Computed values

With r2SCAN on r2SCAN+rVV10 geometries, we obtain for a surface Ga atom (bonded to 3 As, and to N of the adsorbate; 0.2 Å below the adsorbate-free surface's top heavy atom; one of 2 alike) beside intact adsorbed Sn(NMe2)4 on clean GaAs(110) slab (at a coverage of 0.74/nm²) (remark: partly dissociated, with a bond stretched by over 18%) a Bader charge of Ga (ground state) of 0.91 e, a Bader charge of Ga (with the core hole, counting its charge) of 0.90 e and a range of the initial-state Ga 2p3/2 shifts over the like atoms (highest less lowest) of 0.14 eV.
With PBEsol, we obtain for rock-salt ZnO with 4 Be for Zn in 16 formula units (one quasi-random cell, stress-free, space group P1, pseudocubic axes a ≤ b ≤ c, single domain at 0 K and fixed strain) (remark: the same calculation in r2SCAN+rVV10 missed its lab check; the rock-salt cell is probably only metastable; the rock-salt cell is far from its ideal form; functionals give different forms of the rock-salt cell) a lowest principal static permittivity of 14.8, a middle principal static permittivity of 15.5 and a highest principal static permittivity of 20.7.
With r2SCAN on HSE06 geometries, we obtain for zinc at the gallium position adjacent to tin at the gallium position (Zn_{Ga}–Sn_{Ga}) in β-Ga₂O₃ (space group C2/m, No. 12) (charge +1, spin 1/2, on the Ga site with 4 O at a mean 1.84 Å and the Ga site with 6 O at a mean 2.00 Å, about Cs symmetry, nucleus: Ga with 6 O at 1.88 to 2.10 Å, 4.36 Å from the atom with the most spin, mean of 2 alike) (remark: the sign means little, as η is near 1) a quadrupole coupling eQVzz/h of ⁶⁹Ga of 16.0 MHz.
With r2SCAN on r2SCAN+rVV10 geometries, we obtain for the adsorbed product of the step O-H* + SiH3(NiPr2) → O-SiH3* + HNiPr2 on α-quartz SiO2(10-10) with 7.6 vicinal silanols per nm² (coverage 0.76 per nm²) (remark: the product may have lower forms) a shift of the vacuum level by the adsorbate (relative to the adsorbate-free surface) of -0.13 eV.
Calculations on a surface Si atom (bonded to O and 2 N, and to C of the adsorbate; 2.0 Å below the adsorbate-free surface's top heavy atom) beside reacted CF2 (inserted into a surface Si-N bond) on amorphous Si2N2O with 1.7 NH2, 3.4 OH and 3.4 NH per nm² (coverage 0.85 per nm²) with r2SCAN+rVV10 (remark: one small patch, and a learned potential made the glass; the surface is metastable, as it has a lower form; other products may be lower) yield a bond length Si-O of 1.62 Å, a shortest bond length Si-N of 1.71 Å, a longest bond length Si-N of 1.73 Å and a bond length Si-C (to the adsorbate) of 1.91 Å.
With RPBE//rev-vdW-DF2, we obtain for Cl elimination from adsorbed SiH₃Cl to adsorbed SiH₃ on Si-terminated TaSi₂(101̄2) already carrying 9.2 Cl/nm² (1.53 nm² of surface per periodic cell) (remark: the surface itself rearranges; the layer rearranges into a higher form than its reference, and a lower one may exist; an adsorbed state may be short-lived; the layer has a lower arrangement that the search missed; the barrier may be too high, as the path starts above the reactants' lowest state; counts from the reactant's rearranged layer; the top may be too high, as its layer is in a higher form than the reactant's; may include a further rebuilding of the surface; the layer is metastable) a reverse activation barrier from the separately adsorbed products of 1.22 eV.
Calculations on one impact of a neutral 25 eV Ar atom on pristine (100) facet of MgO (θ = 0°, impact point 0.1 Å from the topmost atom, O, trajectory 0.09 Å from top-level O and 0.10 Å from Mg lying 2.1 Å beneath the top, T = 0 K, depth measured downward from the host's top atom, negative above it) with r2SCAN molecular dynamics (remark: one trajectory, not a mean) yield a distance from the projectile to its nearest atom (at 1.2 fs) of 3.52 Å, a distance from the projectile to its nearest atom (at 7.1 fs) of 2.87 Å, a distance from the projectile to its nearest atom (at 13.1 fs) of 2.24 Å, a distance from the projectile to its nearest atom (at 19.4 fs) of 1.72 Å, a distance from the projectile to its nearest atom (at 22.4 fs) of 1.63 Å and a distance from the projectile to its nearest atom (at 30 fs) of 1.82 Å.
Calculations on [Pt(NH₃)₃(OH)]+ in water (square planar, S = 0) with ωB97M-V/SMD//B3LYP-D4 with 12 explicit outer waters yield a total intrinsic atomic orbital charge on the outer waters of 0.03 e.
With HSE06, we obtain for Sn on Si's site near the interface of SiO2 on Si0.75Ge0.25(001) strained to Si (site in the amorphous SiO₂ film, 1.1 Å off interface 1, CN = 4 (O)) (remark: one site in one model) a net spin moment (charge state -2) of 0.00 μB, a length of the Sn atom's shortest bond, to O (charge state -2) of 2.006 Å and an intrinsic atomic orbital (IAO) charge of the Sn atom (charge state -2) of 1.05 e.
With a mean-field microkinetic model on rev-vdW-DF2 (worse than guessing on published processes), we obtain for thermal ALD of Co on Co(0001) from Co(CO)3(NO), then H2O (doses: 10 Pa for 2 s then 100 Pa for 10 s, with 5 s purges) (remark: this model missed its lab check; may miss an oxide, with no Hubbard U; the model has no sink for the precursor's carbon, so any that stays limits growth; no growth of Co, with solid Co3O4 favoured; that may be false, as this functional puts deposition too far uphill) a net Co growth per cycle (200 °C) of 0.12 atoms/nm².
Calculations on a bilayer of GaSe-type GaInS2 (S-Ga-In-S from the bottom) on GaSe-type GaInS2 (S-In-Ga-S from the bottom) midway between AbbA BccB and AbbA CaaC stacking (site order: bottom to top, uppercase = anion) with LDA (remark: not checked against measurements) yield an energy relative to AbbA BccB stacking of 18.12 meV per unit cell and an interlayer spacing between the facing atomic planes of 3.075 Å.
Calculations on the band of the Si-N stretch of NH bonded to C and Si (mixed with the rock of SiH2 bonded to N and O; one mode per cell) at the reacting site before the step O-H* + O-SiH2(NHtBu)* → (O)2SiH2* + tBuNH2 (earlier: SiH2(NHtBu)2 binds at O-H and loses NHtBu as tBuNH2) on amorphous InGaZnO4 with 6.9 OH per nm² (1.2 nm² cell) with PBEsol (remark: one small patch, and a learned potential made the glass) yield a mean length of the stretching bonds of 1.761 Å.